* alpha-quartz silica, Ir at the Si position (Ir_{Si}), charge +2, spin 1/2, about C2 symmetry, nucleus: Ir with 4 O at 1.77 to 1.80 Å, part of the defect and with the most spin: hybrid DFT (HSE06) (remark: transition-metal guests' couplings missed their lab check; the orbital term is left out, and may be large; the isotropic part lacks core polarization; in a test radical the isotropic part was over 25% off the all-electron value) axial ¹⁹³Ir hyperfine coupling b (A∥ = a + 2b) -16.2 MHz
* silicon (Si), substitutional Ir (Ir_{Si}), charge 0, spin 1/2, about C3v symmetry, nucleus: Ir with 4 Si at 2.31 to 2.34 Å, part of the defect and with the most spin: r2SCAN on HSE06 geometries (remark: transition-metal guests' couplings missed their lab check; the orbital term is left out, and may be large; the isotropic part lacks core polarization; in a test radical the isotropic part was over 25% off the all-electron value) axial ¹⁹³Ir hyperfine coupling b (A∥ = a + 2b) 24.1 MHz
* InGaZnO4 (space group P2/m), Ir on Ga's site, Ga and Zn ordered in rows, charge +3, spin 1/2, about Cs symmetry, nucleus: Ir with 5 O at 1.79 to 2.04 Å, part of the defect and with the most spin: DD-PBE0 on HSE06 geometries (remark: transition-metal guests' couplings missed their lab check; the orbital term is left out, and may be large; the isotropic part lacks core polarization) axial ¹⁹³Ir hyperfine coupling b (A∥ = a + 2b) -18.7 MHz